DFT results

With harmonic transition-state theory on rev-vdW-DF2, we obtain for HCOOH* dissociation to COOH* + H* on CH<sub>2</sub>CHCHCH<sub>2</sub>/Ru(0001) with 2.0 CH<sub>2</sub>CHCHCH<sub>2</sub> species/nm² (lateral cell area: 1.02 nm²) (remark: this method missed its lab check on clean surfaces' barriers) a log10 of the forward rate constant in s⁻¹ at 200 °C of 10.7, a log10 of the forward rate constant in s⁻¹ at 300 °C of 11.1, a log10 of the forward rate constant in s⁻¹ at 400 °C of 11.3 and a log10 of the site-normalized backward rate constant in s⁻¹ at unit coverages, 300 °C of 3.2. Calculations on the reaction Rh(C2H4)2(acac)* → Rh(C2H4)(acac)* + C2H4* on Rh(211) precovered with 11.2 H per nm² (1.78 nm² cell, acac: acetylacetonate) with harmonic transition-state theory on r²SCAN+rVV10//rev-vdW-DF2 (remark: the same calculation in rev-vdW-DF2 missed its lab check on clean surfaces' barriers; DFT didn't follow the whole path; the slab's lower magnetic state isn't used; may be too fast, as any rise to the separated fragments isn't counted) yield a log10 of the forward rate constant in s⁻¹ at 200 °C of 10.8, a log10 of the forward rate constant in s⁻¹ at 300 °C of 11.2, a log10 of the forward rate constant in s⁻¹ at 400 °C of 11.5 and a common logarithm of the reaction probability per surface collision from the gas phase at 300 °C, layer blocking not included of 0.0. Calculations on the reaction NH3* → NH2* + H* on Ru/Si-terminated CsCl-type RuSi(110) precovered with 10.3 Si per nm² (0.97 nm² cell) with harmonic transition-state theory on RPBE//rev-vdW-DF2 yield a log10 of the forward rate constant in s⁻¹ at 200 °C of 11.1, a log10 of the forward rate constant in s⁻¹ at 300 °C of 11.4, a log10 of the forward rate constant in s⁻¹ at 400 °C of 11.6, a log10 of the site-normalized backward rate constant in s⁻¹ at unit coverages, 300 °C of 6.3 and a base-10 logarithm of the reactive sticking coefficient at 300 °C of -3.5. With harmonic transition-state theory on rev-vdW-DF2, we obtain for the reaction Ir(C2H4)2(acac)* → Ir(CH3C(O)CC(CH3)O)(C2H4)2* + H* on Ir(211) precovered with 5.5 H per nm² (1.82 nm² cell, acac: acetylacetonate) (remark: this method missed its lab check on clean surfaces' barriers; may be too fast, as any rise to the separated fragments isn't counted) a log10 of the forward rate constant in s⁻¹ at 200 °C of 3.8, a log10 of the forward rate constant in s⁻¹ at 300 °C of 5.5, a log10 of the forward rate constant in s⁻¹ at 400 °C of 6.8 and a common logarithm of the reaction probability per surface collision from the gas phase at 300 °C, layer blocking not included of 0.0. With harmonic transition-state theory on rev-vdW-DF2, we obtain for the reaction SiH<sub>2</sub>I<sub>2</sub>* → SiHI<sub>2</sub>* + H* on Si-terminated tetragonal MoSi<sub>2</sub>(112) precovered with 4.0 N(CH<sub>3</sub>)<sub>2</sub> per nm² (lateral cell area: 1.24 nm²) (remark: this method missed its lab check on clean surfaces' barriers) a log10 of the forward rate constant in s⁻¹ at 200 °C of 2.5, a log10 of the forward rate constant in s⁻¹ at 300 °C of 4.1, a log10 of the forward rate constant in s⁻¹ at 400 °C of 5.3 and a common logarithm of the reaction probability per surface collision from the gas phase at 300 °C, layer blocking not included of -9.5. With harmonic transition-state theory on rev-vdW-DF2, we obtain for the reaction Ni(dmap)2* → Ni(dmap)* + dmap* on Ni/Si-terminated NiSi(111) precovered with 2.6 N(CH3)2 per nm² (1.54 nm² cell, dmap: 1-dimethylamino-2-propoxide) (remark: this method missed its lab check on clean surfaces' barriers; the layer rearranges into a higher form than its reference, and a lower one may exist; may be too fast, as any rise to the separated fragments isn't counted) a log10 of the forward rate constant in s⁻¹ at 200 °C of 10.5, a log10 of the forward rate constant in s⁻¹ at 300 °C of 10.9 and a log10 of the forward rate constant in s⁻¹ at 400 °C of 11.1. Calculations on N(CH<sub>3</sub>)<sub>2</sub> transfer from adsorbed AlH<sub>2</sub>(N(CH<sub>3</sub>)<sub>2</sub>) to the Al-terminated Ni<sub>2</sub>Al<sub>3</sub>(10-11) surface (leaving adsorbed AlH<sub>2</sub>) with harmonic transition-state theory on RPBE//rev-vdW-DF2 (remark: only an estimate, as no saddle converged) yield a log10 of the forward rate constant in s⁻¹ at 200 °C of 5.9, a log10 of the forward rate constant in s⁻¹ at 300 °C of 7.1, a log10 of the forward rate constant in s⁻¹ at 400 °C of 8.0, a log10 of the site-normalized backward rate constant in s⁻¹ at unit coverages, 300 °C of 7.2 and a base-10 logarithm of the reactive sticking coefficient at 300 °C of 0.0. With harmonic transition-state theory on RPBE//rev-vdW-DF2, we obtain for the reaction Hf(CpH)(NH2)CpCl* → Hf(CpH)(NH2)(Cp)* + Cl* on Hf/N-terminated HfN(100) a log10 of the forward rate constant in s⁻¹ at 200 °C of 10.5, a log10 of the forward rate constant in s⁻¹ at 300 °C of 10.9, a log10 of the forward rate constant in s⁻¹ at 400 °C of 11.2 and a log10 of the site-normalized backward rate constant in s⁻¹ at unit coverages, 300 °C of 7.4. Calculations on the reaction SiH3Cl* → SiH2Cl* + H* on Si-terminated C54-TiSi2(111) precovered with 8.8 Br per nm² (1.36 nm² cell) with harmonic transition-state theory on RPBE//rev-vdW-DF2 (remark: the surface itself rearranges; the layer rearranges into a lower form than its reference; the layer has a lower arrangement that the search missed; the barrier may be too high, as the path starts above the reactants' lowest state; counts from the reactant's rearranged layer; the top may be too high, as its layer is in a higher form than the reactant's; the search may have missed a lower arrangement of the layer; may include a further rebuilding of the surface; the layer is metastable; the reactant is unbound in this method, so this means little) yield a log10 of the forward rate constant in s⁻¹ at 200 °C of -17.6, a log10 of the forward rate constant in s⁻¹ at 300 °C of -12.6 and a log10 of the forward rate constant in s⁻¹ at 400 °C of -9.0. Calculations on the conversion of molecularly adsorbed O<sub>2</sub> to 2 surface-bound O atoms on Si-terminated WSi<sub>2</sub>(112) (tetragonal phase, preadsorbed O areal density 12.9 nm⁻²) (lateral cell area: 1.24 nm²) with harmonic transition-state theory on rev-vdW-DF2 (remark: this method missed its lab check on clean surfaces' barriers; the surface itself rearranges; the layer rearranges into a higher form than its reference, and a lower one may exist; it may split as it lands; may include a further rebuilding of the surface) yield a log10 of the forward rate constant in s⁻¹ at 200 °C of 9.2, a log10 of the forward rate constant in s⁻¹ at 300 °C of 9.9 and a log10 of the forward rate constant in s⁻¹ at 400 °C of 10.4. With harmonic transition-state theory on optB88-vdW//rev-vdW-DF2, we obtain for the surface reaction CH<sub>3</sub>C* → CH<sub>2</sub>C* + H* over θ-CuAl<sub>2</sub>(101) (Al/Cu termination) (remark: the same calculation in rev-vdW-DF2 missed its lab check on barriers) a log10 of the forward rate constant in s⁻¹ at 200 °C of 2.3, a log10 of the forward rate constant in s⁻¹ at 300 °C of 4.1 and a log10 of the forward rate constant in s⁻¹ at 400 °C of 5.4. With harmonic transition-state theory on r²SCAN+rVV10//rev-vdW-DF2, we obtain for the reaction H2* → 2 H* on Si-terminated Mo3Si(110) precovered with 17.7 H per nm² (lateral cell area: 1.35 nm²) (remark: the same calculation in rev-vdW-DF2 missed its lab check on clean surfaces' barriers; an adsorbed state may be short-lived; the layer rearranges into a higher form than its reference, and a lower one may exist; the search may have missed a lower arrangement of the layer) a log10 of the forward rate constant in s⁻¹ at 200 °C of 8.1, a log10 of the forward rate constant in s⁻¹ at 300 °C of 8.9 and a log10 of the forward rate constant in s⁻¹ at 400 °C of 9.5.